First-principles data

NpSb2 (Cmce)
functional: r²SCAN
density of states within about 0.4 eV of the Fermi energy: 0.613 states/eV per atom
electron spin polarization in an energy window around EF: 60.18 %
maximum atom-resolved spin moment: 3.732 μB
experimental value: ordered moment 1.9 μB (LaSb2 type, for Np)

Au3Sb2 (Ibam)
functional: HSE
calculated energy gap: 0.00 eV

Hf4TiN5 (I4/m), (100) surface, 14.1 Å film
functional: r²SCAN
electron work function: 2.31 eV

rubidium lead bromide RbPb2Br5 (Fmmm, no. 69), Ga replacing Pb (GaPb), 1 in 8
functional: MS1
total magnetization of the cell: 1.002 μB
maximum atom-resolved spin moment: 0.352 μB

barium palladium phosphide Ba4PdP2 (I-42d, no. 122), Co replacing Pd (CoPd), 1 in 4
functional: r²SCAN
remark: doubtful
ΔE_sub: 2.79 eV

Y-Sc-Al compound YSc2Al (P4/mmm, no. 123), neutral Al-on-Y antisite defect (AlY), 32-atom cell
functional: GGA-PBEsol
density of states within about 0.4 eV of the Fermi energy: 1.190 states/eV per atom

TiSnS2Se2 (Cm), As substituting for S (site 3 of 3), 1 in 12
functional: mBEEF
remark: doubtful: it includes the strain energy of another functional's geometry
ΔE_sub: 1.06 eV

SbSeCl (R-3m, no. 166), Sn replacing Sb (SnSb), 1 in 8
functional: rVV10
remark: doubtful: the moment doesn't fit the electron count, so bands are partly filled on this k-mesh
total magnetization of the cell: 0.556 μB
maximum atom-resolved spin moment: 0.105 μB

Li2SiO3 (Cmc21), (110) surface, 4.7 Å film
functional: revTPSS
remark: doubtful: it includes the strain energy of another functional's geometry
γ_surf: 0.95 J/m²

Ca5ZnPb3 (P63/mcm)
functional: vdW-DF3-opt1
remark: doubtful: it includes the strain energy of another functional's geometry
ΔEf: -0.55 eV per atom

Pb3Se2Te (P-3m1, no. 164)
functional: vdW-DF3-opt2
calculated energy gap: 0.49 eV

TeSO4 (Ima2, no. 46)
functional: HSE
ρ_calc: 4.056 g/cm³
⟨dNN⟩: 1.645 Å
unit cell dimension a: 6.547 Å
length of lattice vector b: 12.36 Å
lattice constant c: 4.526 Å
average distance from S to its 3 nearest neighbors: 1.533 Å

AlPS3Se (P1), Cl substituting for S (site 2 of 3), 1 in 18
functional: HSE
ΔE_sub: 0.17 eV

CuFeBr2I2 (P1, no. 1), Te replacing I (TeI) (site 1 of 2), 1 in 8
functional: r2SCAN+rVV10
total magnetization of the cell: 1 μB
maximum atom-resolved spin moment: 3.737 μB